formula	symmetry	system	method	remark	result
HfZrO4	Pc	Y on Zr's site next to interstitial H, polar orthorhombic phase, Hf and Zr in alternate (001) planes, charge +1, spin 1/2, about C1 symmetry, nucleus: O with 2 Hf at 2.06 to 2.33 Å, 1 Zr at 2.20 Å and 1 O at 2.34 Å, 2.34 Å from the atom with the most spin	r2SCAN on HSE06 geometries	a lower, rearranged state exists	quadrupolar coupling constant χ of oxygen-17 -5.09 MHz; net spin within the atom's Voronoi cell 0.338 electrons
monoclinic HfO₂	P2₁/c	Zr_Hf–Oᵢ, charge +1, spin 1/2, about C1 symmetry, nucleus: O with 1 O at 1.37 Å, 2 Hf at 2.17 to 2.34 Å and 1 Zr at 2.29 Å, 1.37 Å from the atom with the most spin	r2SCAN on HSE06 geometries	this charge is never the stable one	quadrupolar coupling constant χ of oxygen-17 -15.4 MHz; net spin within the atom's Voronoi cell 0.143 electrons
monoclinic ZrO2	P21/c	F on O's site next to Nb on Zr's site, charge 0, spin 1, on the O site with 3 Zr at a mean 2.09 Å, about C1 symmetry, nucleus: O with 2 Zr at 2.04 to 2.07 Å and 1 Nb at 2.13 Å, 2.13 Å from the atom with the most spin	r2SCAN on HSE06 geometries	-	quadrupolar coupling constant χ of oxygen-17 0.58 MHz; net spin within the atom's Voronoi cell 0.034 electrons
alpha-Al₂O₃	R-3c	point defect Mn_Al, charge 0, spin 2, about C1 symmetry, nucleus: O with 3 Al at 1.87 to 2.00 Å and 1 Mn at 1.88 Å, 1.88 Å from the atom with the most spin	PBEsol on HSE06 geometries	the sign means little, as η is near 1	quadrupolar coupling constant χ of oxygen-17 2.67 MHz